First-principles data

Calculations on the Yb_Li defect in LiBeP (P4/nmm) with r2SCAN with HSE06 band edges yield a double donor level (2+/+) above Ev of 0.07 eV, a double donor level (2+/+) below Ec of 1.70 eV, a donor level (+/0) above Ev of 1.75 eV and a donor ionization energy (+/0) of 0.02 eV.
Calculations on the Va_Nb defect in Nb9VO25 (I-4) (on the 8g position, fractional coordinates 0.12, 0.68, 0.99) with r2SCAN with HSE06 band edges (remark: By its imaginary polar vibration the perfect crystal would distort at 0 K, and these numbers are for the undistorted form) yield a zero-phonon line for hole capture in charge state +1 of 1.76 eV, a dFC (hole capture, initial charge state +1) of 1.06 eV, a vertical emission energy for radiative hole capture by the +1 state of 0.69 eV and a full width at half maximum of the emission band at 300 K for hole capture at charge +1 of 0.67 eV.
Calculations on F vacancy in LiTiF5 (C2/c) (site 8f at 0.03 0.26 0.46, in the growth that favours it most) with r2SCAN with HSE06 band edges (remark: further charges may be stable; Its formation energy is below zero at every Fermi level, so either the crystal takes up this defect in bulk, or a competing phase that would limit it isn't listed) yield an E_form (EF at midgap) of -0.88 eV.
Calculations on Zr5P2S4 (R-3m) with r2SCAN+rVV10 yield a volume per atom of 19 A^3/atom.
Calculations on HfNiCuIn(111) surface (F-43m) (top layer In, then Ni) with r²SCAN yield a work function of 4.2 eV.
With HSE, we obtain for Zn2GeSiP4(001) surface (I-4) (top layer half a layer of P, then ZnGe, from the bulk band edges) an EA of 4.0 eV.
Calculations on In on Cd's site in CdZnSe2 (R3m) with HSE yield a donor level (+/0) above Ev of 1.71 eV and a donor ionization energy (+/0) of 0.02 eV.
Calculations on famatinite-type Cu3AsSe4(110) surface (top layer CuAsSe2, then Cu2Se2) with r²SCAN yield a work function of 5.5 eV.
With r2SCAN+rVV10, we obtain for Ag2HgGeTe2S2(001) surface (C2) (top layer half a layer of Hg, then Te) a mean surface energy γ of 0.39 J/m^2 and a mean tensile surface stress τ (in-plane average) of 0.3 N/m.
Calculations on In2SnSe4(20-1) surface (C2/m) (top layer Se, then In, Se and Sn) with r2SCAN+rVV10 yield a γ_surf of 0.4 J/m^2.
Calculations on O vacancy in YZnPO (R-3m) with r2SCAN with HSE06 band edges (remark: further charges may be stable) yield a zero-phonon line for electron capture in charge state +1 of 1.09 eV, a Franck–Condon relaxation energy on electron trapping by the +1 charge state of 0.35 eV, a ⟨ħω⟩ (e⁻ capture, initial q = +1) of 35 meV, a lower bound on the HR factor for electron capture at charge +1 of 9.8, a classical CC-diagram barrier to nonradiative electron trapping by a defect of charge +1 of 0.40 eV and a luminescence band maximum for radiative capture of an electron by the defect with charge +1 of 0.74 eV.
Calculations on the F_Se defect in Tl3VSe4 (I-43m) with HSE yield a donor level (+/0) above Ev of 1.18 eV, a donor ionization energy (+/0) of 1.12 eV, an acceptor ionization energy (0/-) of 1.42 eV and an acceptor level (0/-) below Ec of 0.88 eV.